First-principles data

formula & system & method & remark & max. height of film O above the film's terminating cation layer [angstrom] \\
\hline
a shorted capacitor of polar (Pca21) HfO2 (111) between Ru(0001) electrodes & 6 cation planes thick, hcp Ru strained to fit the film, abrupt single-domain model, polarization counted from cubic fluorite, with 1/2 O removed and 1/2 N added for each outermost cation at its top interface, polarized toward the top interface, at the interface that the polarization points toward & r2SCAN+rVV10 & not checked against measurements & 0.47 \\
short-circuited metal-insulator-metal stack (metal: Mo(110), insulator: wurtzite Al0.67Sc0.33N(0001)) & 8 cation planes thick, ordered alloy with zigzag chains of the rarer cation, bcc Mo strained to fit the film, single domain, with 1/3 O added for each outermost cation at its top interface, polarized toward the top interface, at the interface that the polarization points toward & r2SCAN+rVV10 & not checked against measurements; an interface reacted & 1.58 \\